DFT results

Task: estimate the r2SCAN+D3(BJ) result for 1T-hafnium(IV) sulfide in P3̄m1, trigonal ((0001) plane strained biaxially by +0.75%).
Answer: out-of-plane strain normal to (0001) -0.325 %

Q: What does PET-OMat-S (machine-learned potential) give for ZrTa₂N₃ in P6̄2c, hexagonal?
A: The bulk modulus K is 266 GPa.

Task: estimate the DFT-PBEsol result for KNaCdSn in F-43m.
Answer: E_f -0.15 eV atom⁻¹

Task: estimate the DD-r2SCANH result for ordered Mg₀.₅Cd₀.₅Se₀.₅S₀.₅ in P1, triclinic.
Answer: calculated electronic band gap 3.09 eV

Task: estimate the rSCAN result for Zr₂MgC in R3m, rhombohedral (at the lattice parameters of MgTi₂C).
Answer: density of states within about 0.2 eV of the Fermi energy 0.688 states/eV per atom and Fermi-surface average of v_F 2.907 10⁵ m/s

Q: What does DFT-HSE06 give for ZnNiHfMg in F4̄3m, cubic?
A: The calculated electronic band gap is 0.00 eV.

Q: What does DFT (LDA) give for CdSc₂O₄ in R3m, rhombohedral?
A: The E_f is -3.02 eV atom⁻¹.

Task: estimate the DFT-PBEsol result for ScCu4Ga in Cmmm.
Answer: E_f -0.26 eV atom⁻¹

Task: estimate the DFT-PBEsol result for BiLaO₂S in I4mm, tetragonal (remark: doubtful: two programs disagree under PBEsol).
Answer: one-third of the trace of the high-frequency dielectric tensor 7.976, n_∞ (orientational average) 2.824 and birefringence Δn (n_e − n_o) -0.135

Q: What does PET-OMat-S+D3(BJ) (machine-learned potential) give for ordered Mg₀.₇₅Zn₀.₂₅O in Pm3̄m, cubic (at a pressure of 20 GPa)?
A: The mean phonon thermal conductivity κ_ph at a temperature of 300 K is 49.14 W/(m·K) and the average lattice thermal conductivity of the isotopically pure crystal at 300 K is 53.36 W/(m·K).

Q: What does HISS give for LaBa₃ in Cmmm, orthorhombic (remark: without LO-TO splitting)?
A: The highest-frequency Γ mode without LO–TO splitting is 77 cm^-1.

Task: estimate the DFT-r2SCAN result for Sr5CdO6 in C2/m.
Answer: m_e* 0.38 m_0